## dehydroxylated α-quartz SiO2(0001) with siloxane bridges, etch step (*O)SiF3 + Cl2(g) → *OCl + SiClF3(g) (Cl2 breaking the last Si-O back bond; once the site has reacted with 3 HF), simulation cell of 1.44 nm²
RPBE//r2SCAN+rVV10 results
remark: r2SCAN+rVV10 missed its lab check on barriers; a lower path may exist
barrier height ΔE‡ above the adsorbed pre-reaction complex: 2.63 eV
barrier height relative to the separated reactants: 2.71 eV
Ea,rev (from adsorbed products): 1.54 eV
overall energy barrier (largest increase from any state to a subsequent one, including desorption): 2.71 eV